Calculated properties

At the r2SCAN level, TmWO4Cl (P-1) shows a shortest W–O distance of 1.76 Å, a shortest Tm–O distance of 2.22 Å and a shortest Tm–Cl distance of 2.69 Å.
At the r2SCAN level, RuIrO4 (I4_1md) shows an average atomic basin volume of ruthenium from Bader analysis of 10.8 Å3, an average atomic basin volume of iridium from Bader analysis of 12.0 Å3 and an average atomic basin volume of oxygen from Bader analysis of 10.1 Å3.
According to r2SCAN, SrAg5Ge2 (Immm) has a Sr-site V_zz of 3.44 ×10²¹ V/m², a η_Q(Sr) of 0.41, a Sr quadrupolar coupling constant C_Q (absolute value) of 25.4 MHz, a highest pure quadrupole resonance frequency of strontium of 4.17 MHz, a Ge-site V_zz of -4.70 ×10²¹ V/m² and a η_Q(Ge) of 0.43.
According to r2SCAN, MgCo5Ga4 (P4/mmm) has a computed E_g of 0.00 eV.
According to r2SCAN, Zr3WN6 (Cmc2_1) has a 4d orbital population per Zr atom (occupied states) of 2.0, an occupied Zr 4d band center relative to the valence band maximum of -3.04 eV, a 5d orbital population per W atom (occupied states) of 3.5, an occupied W 5d band center relative to the valence band maximum of -4.11 eV, a 2p orbital population per N atom (occupied states) of 4.1 and an occupied N 2p band center relative to the valence band maximum of -2.60 eV.
At the r2SCAN+rVV10 level, La3AuGeSe7 (P6_3) shows a bulk elastic modulus of 60 GPa.
According to r2SCAN, LaY2Al (P4/mmm) has a G-modulus of 26.6 GPa, an elastic modulus (E) of 65.9 GPa, a Poisson ratio (ν) of 0.24, a ρ of 4.85 g/cc, an incompressibility K of 42.1 GPa and a universal anisotropy index A^U of 3.5.
At the r2SCAN level, La3Pd4Si4 (Immm) shows an ε_2 at 0.5 eV excluding the intraband (Drude) term of 65, an ε_2 at 0.75 eV excluding the intraband (Drude) term of 49, an ε_2 at 1 eV excluding the intraband (Drude) term of 27, an ε_2 at 1.25 eV excluding the intraband (Drude) term of 21, an ε_2 at 1.5 eV excluding the intraband (Drude) term of 14 and an ε_2 at 2 eV excluding the intraband (Drude) term of 8.1.
According to r2SCAN, PmTb2HoN4 (P2/m) has a CBM effective mass of 0.17 mₑ.
According to r2SCAN, TaNi6Al (P6_3/mmc) has an electronic density of states at the Fermi level N(E_F) of 0.15 per eV per atom.
At the r2SCAN level, TbPt2Si (Pnma) shows a shortest Pt–Si distance of 2.47 Å and a shortest Tb–Si distance of 2.97 Å.
At the r2SCAN level, Ca4PdAg (P4/mcc) shows an average partial charge on calcium by Bader partitioning of 1.11 e, an average partial charge on palladium by Bader partitioning of -2.39 e and an average partial charge on silver by Bader partitioning of -1.99 e.
According to r2SCAN, CaMg9Au3 (C2/m) has an ε_2 at 0.5 eV excluding the intraband (Drude) term of 140, an ε_2 at 0.75 eV excluding the intraband (Drude) term of 74, an ε_2 at 1 eV excluding the intraband (Drude) term of 37, an ε_2 at 1.25 eV excluding the intraband (Drude) term of 26, an ε_2 at 1.5 eV excluding the intraband (Drude) term of 18 and an ε_2 at 2 eV excluding the intraband (Drude) term of 12.
According to r2SCAN, CaCoGa2 (R-3m) has an electronic density of states at the Fermi level N(E_F) of 0.36 per eV per atom.
At the HSE06 level, ordered KZnSb0.5As0.5 (P-6m2) shows a computed E_g^dir of 0.42 eV, a bandgap calculated with spin–orbit coupling (SOC) of 0.21 eV and a computed direct band gap with SOC of 0.21 eV.
At the r2SCAN+U level, Ra2NiPuO6 (Fm-3m) shows a magnetic moment on the nickel atom of 1.65 μ_B, a magnetic moment on the plutonium atom of 2.23 μ_B and a magnetic moment on the oxygen atom of -0.05 μ_B.